First-principles data

According to a mean-field microkinetic model on rev-vdW-DF2 (worse than guessing on published processes), three-reactant thermal ALD of rhodium on the Rh(111) facet, with a [RhCl(PF₃)₂]2 dose, then an O₃ dose, then a H₂ dose (doses: 10 Pa for 2 s then 100 Pa for 10 s then 100 Pa for 10 s, with 5 s purges) (remark: this model missed its lab check; the film may be impure; by-products leave only because the model's crowding weakens their binding; near this end, the cycles swing, perhaps falsely, and their mean is taken) has an onset temperature of the ALD window in a scan from 50 to 400 °C of 75 °C. At the a mean-field microkinetic model on optB88-vdW//rev-vdW-DF2 (worse than guessing on published processes) level, HCOOH-based thermal ALD of ruthenium from [Ru(η⁵-2,4-Me2C5H5)2] on Ru(0001) (doses: 10 Pa for 2 s then 100 Pa for 10 s, with 5 s purges, dmpd: 2,4-dimethylpentadienyl) (remark: this model missed its lab check; the model has no sink for the precursor's carbon, so any that stays limits growth) shows an onset temperature of the ALD window in a scan from 50 to 400 °C of 375 °C. At the a mean-field microkinetic model on r²SCAN+rVV10//rev-vdW-DF2 (worse than guessing on published processes) level, iridium thermal ALD on the Ir(111) surface by alternating Ir(CH₂CHCH₂)₃ and O₂ pulses (doses: 10 Pa for 2 s then 100 Pa for 10 s, with 5 s purges) (remark: this model missed its lab check; the precursor already loosens a ligand as it lands; the model has no sink for the precursor's carbon, so any that stays limits growth) shows an onset temperature of the ALD window in a scan from 50 to 400 °C of 225 °C.